First-principles data

Compound; System; Method; Remark; Result
fluorinated bixbyite In2O3(111), with 3.4 bridging F per nm²; recoil ejection of O from the surface, kick 50° from the outward normal at a random open azimuth to the O atom, which has 3 O-In bonds to the surface and lies 0.63 Å below the highest atom, 1.78 nm² cell at 0 K, one trajectory after a recoil of 7.463 eV; r2SCAN molecular dynamics; -; "E_kin,⊥ of the O atom at 9.05 fs 3.05 eV; E_kin,⊥ of the O atom at 17.58 fs 2.92 eV; E_kin,⊥ of the O atom at 26.25 fs 1.97 eV; E_kin,⊥ of the O atom at 38.73 fs 0.97 eV; E_kin,⊥ of the O atom at 54.97 fs 0.43 eV; E_kin,⊥ of the O atom at 84.12 fs 0.17 eV"
amorphous HfO2 on an amorphous InGaZnO4 substrate; "added F atom (bonded to 2 Hf at 2.04 to 2.11 Å with an angle of 131°; 2.4 Å into the amorphous HfO2 from the interface) at an O vacancy with added 2 F (charge 0; 0.8 Å into the amorphous HfO2 from the interface) in a stack"; PBEsol ΔSCF on HSE06 geometries; "atoms' shifts narrowly missed their lab check; one small model of the interface; includes a wider rearrangement of the stack; atoms move off their sites"; core-level F 1s binding energy (on a scale that puts the mean O 1s line of the amorphous HfO2 at 531 eV, calibrated to one measured line of each element) 685.70 eV